Simulation summary

We ran DFT-PBEsol on tetragonal Ba2VO4 (space group I4/mmm, #139) and found that its calculated Eg is 0.00 eV. When rhombohedral Sr2InGa3O8 (space group R-3m, #166) is calculated with DFT-HSE06, the B0 is 147 GPa. We ran optB86b-vdW on neutral interstitial Hf in monoclinic Hf4S5Te3 (space group Pm, #6) (calculated in a cell of 24 atoms) and found that its calculated energy gap between occupied and unoccupied states is 0.000 eV. We ran DFT-PBEsol on trigonal SrMgPt2Si2 (11-20) (space group P-3m1, #164) (8.5 Å thick layer) (remark: doubtful) and found that its mean density of states in a window of roughly ±0.2 eV centred on EF is 0.269 states/eV per atom. When monoclinic Y5TiN6 (010) (space group C2/m, #12) (10.1 Å thick layer) is calculated with HISS+SOC, the calculated Eg is 0.00 eV. When trigonal PdCuSn2 (space group P-3m1, #164) is calculated with DFT-r2SCAN, the mean density of states in a window of roughly ±0.2 eV centred on EF is 0.316 states/eV per atom and the average band velocity magnitude at EF is 10.64 10⁵ m/s. We ran DFT-PBEsol on monoclinic Ti2TaW2Mo4 (001) (space group C2/m, #12) (20.1 Å thick layer) and found that its mean density of states in a window of roughly ±0.2 eV centred on EF is 0.811 states/eV per atom. We ran PET-MAD-S 1.6 (machine-learned potential) on rhombohedral Ti2GaC (11-20) (space group R-3m, #166) (9.1 Å thick layer) and found that its specific surface energy is 2.62 J m⁻². When the (001) surface of ZrIr2 (space group I41/amd) (18.5 Å film) is calculated with PET-OMat-S (machine-learned potential), the specific surface energy is 2.16 J m⁻². When a Si dopant on a Ge site in L12 Ni3Ge (1 of 8 replaced) is calculated with DFT (LDA), the mean density of states in a window of roughly ±0.4 eV centred on EF is 0.685 states/eV per atom. When a Li dopant on a Zn site in tetragonal HgZnS2 (space group I-42d, #122) (1 of 8 replaced) is calculated with DFT-r2SCAN, the calculated widest gap in the density of states around EF is 1.171 eV and the calculated energy gap between occupied and unoccupied states is 0.000 eV. When a neutral Y antisite on the Zr site in cubic YZrMo4 (space group F-43m, #216) (calculated in a cell of 24 atoms) is calculated with DFT-PBEsol, the mean density of states in a window of roughly ±0.4 eV centred on EF is 0.920 states/eV per atom. When orthorhombic Mo4NiCuAl10 (space group Pmmm, #47) is calculated with DFT-PBEsol, the mean density of states in a window of roughly ±0.4 eV centred on EF is 0.466 states/eV per atom. We ran rev-vdW-DF2 on a sheet of triclinic YAsS4 (space group P-1, #2) (2-layer stack) and found that its energy of cleavage is 0.27 J m⁻². We ran DFT-PBEsol on an I dopant on a Cl site in a sheet of SbSeCl (1 of 12 replaced) and found that its energy of substitution is 0.44 eV. When orthorhombic Sc2Co2Zn (100) (space group Immm, #71) (9.8 Å thick layer) is calculated with r2SCAN+rVV10, the specific surface energy is 2.04 J m⁻².